Simulation summary

1. complexation reaction [Ge(OH)4] + C3H4O4 ⇌ [Ge(C3H3O4)(OH)3] + H2O in aqueous medium, ligand, in any protonation state: malonate: LC-ωPBE-D3(BJ)/SMD//B3LYP-D4 with no outer waters (remark: not checked against measurements, and ωB97M-V/SMD's mean absolute error on binding constants is 8.1 log units) log10(Keq) at T = 25 °C -2.5
2. complexation of aqueous Ge(C2H4NO2)(OH)3(H2O) by C2H5NO2 to form Ge(C2H4NO2)2(OH)2 plus 2 H2O, ligand, in any protonation state: glycinate: DLPNO-CCSD(T)/CBS//B3LYP-D4 plus ωB97M-V/SMD solvation with no outer waters (remark: not checked against measurements, and ωB97M-V/SMD's mean absolute error on binding constants is 8.1 log units) log10(Keq) at T = 25 °C 8.3
3. the aqueous equilibrium [TaF4(OH)(H2O)] + HF ⇌ [TaF5(H2O)2]: ωB97M-V/C-PCM//B3LYP-D4 with no outer waters (remark: not checked against measurements, and ωB97M-V/SMD's mean absolute error on binding constants is 8.1 log units) log10(Keq) at T = 25 °C -1.3
4. complexation reaction [MoO2(OH)2(H2O)] + C9H7NO ⇌ [MoO2(C9H6NO)(OH)(H2O)] + H2O in aqueous medium, ligand, in any protonation state: 8-hydroxyquinolinate: PBE0-D3(BJ)/SMD//B3LYP-D4 with 12 explicit outer waters (remark: not checked against measurements, and ωB97M-V/SMD's mean absolute error on binding constants is 1.8 log units) log10(Keq) at T = 25 °C 7.1
5. complexation reaction [Sn(OH)4(H2O)2] + NH2OH ⇌ [Sn(NH2OH)(OH)4(H2O)] + H2O in aqueous medium, ligand, in any protonation state: hydroxylamine: DLPNO-CCSD(T)/CBS//B3LYP-D4 plus ωB97M-V/SMD solvation with no outer waters (remark: not checked against measurements, and ωB97M-V/SMD's mean absolute error on binding constants is 8.1 log units) log10(Keq) at T = 25 °C 3.5
6. the aqueous equilibrium [WO(O2)2(OH)(H2O)]⁻ + H2O2 ⇌ [WO(HO2)(O2)2(H2O)]⁻ + H2O, ligand, in any protonation state: peroxide: PBE0-D3(BJ)/SMD//B3LYP-D4 with 12 explicit outer waters (remark: not checked against measurements, and ωB97M-V/SMD's mean absolute error on binding constants is 1.8 log units) log10(Keq) at T = 25 °C -0.8
7. aqueous equilibrium [NbO(O2)(OH)2(H2O)2]⁻ + H2O2 ⇌ [NbO(O2)2(H2O)2]⁻ + 2 H2O, ligand, in any protonation state: peroxide: DLPNO-CCSD(T)/CBS//B3LYP-D4 plus ωB97M-V/SMD solvation with no outer waters (remark: not checked against measurements, and ωB97M-V/SMD's mean absolute error on binding constants is 8.1 log units) log10(Keq) at T = 25 °C 6.3
8. formation of [Zr(NO3)(OH)3(H2O)2] from [Zr(OH)4(H2O)2], NO3⁻ and H⁺ in aqueous solution with release of H2O, ligand, in any protonation state: nitrate: LC-ωPBE-D3(BJ)/SMD//B3LYP-D4 with no outer waters and a literature proton hydration energy (remark: not checked against measurements, and ωB97M-V/SMD's mean absolute error on binding constants is 8.1 log units) log10(Keq) at T = 25 °C 6.0
9. aqueous equilibrium [GeCl2(OH)2(H2O)] + Cl⁻ + H⁺ ⇌ [GeCl3(OH)] + 2 H2O: DLPNO-CCSD(T)/CBS//B3LYP-D4 plus ωB97M-V/SMD solvation with no outer waters and a literature proton hydration energy (remark: not checked against measurements, and ωB97M-V/SMD's mean absolute error on binding constants is 8.1 log units) log10(Keq) at T = 25 °C 8.9
10. complexation of aqueous TaO(OH)3(H2O)2 by C2H2O4 to form Ta(C2O4)(OH)3(H2O) plus 2 H2O, ligand, in any protonation state: oxalate: ωB97M-V/SMD//B3LYP-D4 with 12 explicit outer waters (remark: not checked against measurements, and ωB97M-V/SMD's mean absolute error on binding constants is 1.8 log units) log10(Keq) at T = 25 °C 6.2, standard Gibbs free energy of reaction at 25 °C -35.3 kJ/mol
11. the aqueous equilibrium [B(OH)4]⁻ + H3PO4 ⇌ [B(HPO4)(OH)2]⁻ + 2 H2O, ligand, in any protonation state: phosphate: LC-ωPBE-D3(BJ)/SMD//B3LYP-D4 with no outer waters (remark: not checked against measurements, and ωB97M-V/SMD's mean absolute error on binding constants is 8.1 log units) log10(Keq) at T = 25 °C 12.2
12. reaction [MoO3(OH)]⁻ + C2H5NO2 ⇌ [MoO3(C2H4NO2)]⁻ + H2O in aqueous solution, ligand, in any protonation state: acetohydroxamate: PBE0-D3(BJ)/SMD//B3LYP-D4 with no outer waters (remark: not checked against measurements, and ωB97M-V/SMD's mean absolute error on binding constants is 8.1 log units) log10(Keq) at T = 25 °C 2.0
13. complexation of aqueous Sn(OH)4(H2O)2 by C2H8O7P2 to form Sn(C2H6O7P2)(OH)2(H2O)2 plus 2 H2O, ligand, in any protonation state: 1-hydroxyethane-1,1-diphosphonate: PBE0-D3(BJ)/SMD//B3LYP-D4 with no outer waters (remark: not checked against measurements, and ωB97M-V/SMD's mean absolute error on binding constants is 8.1 log units) log10(Keq) at T = 25 °C 15.9
14. the aqueous equilibrium [Pt(OH)4(H2O)2] + Cl⁻ + H⁺ ⇌ [PtCl(OH)3(H2O)2] + H2O: ωB97M-V/SMD//B3LYP-D4 with 12 explicit outer waters (remark: not checked against measurements, and ωB97M-V/SMD's mean absolute error on binding constants is 1.8 log units) log10(Keq) at T = 25 °C 6.5, standard Gibbs free energy of reaction at 25 °C -37.1 kJ/mol
15. the aqueous equilibrium [TaO(OH)4(H2O)]⁻ + C2H5NO2 ⇌ [TaO(C2H4NO2)(OH)3]⁻ + 2 H2O, ligand, in any protonation state: glycinate: ωB97M-V/SMD//B3LYP-D4 with 12 explicit outer waters plus a DLPNO-CCSD(T) correction found without them (remark: not checked against measurements, and ωB97M-V/SMD's mean absolute error on binding constants is 1.8 log units) log10(Keq) at T = 25 °C 4.2
16. reaction [MoO4]²⁻ + H4SiO4 ⇌ [MoO3(H2SiO4)]²⁻ + H2O in aqueous solution, ligand, in any protonation state: silicate: r2SCAN-D4/SMD//B3LYP-D4 with no outer waters (remark: not checked against measurements, and ωB97M-V/SMD's mean absolute error on binding constants is 8.1 log units) log10(Keq) at T = 25 °C -3.8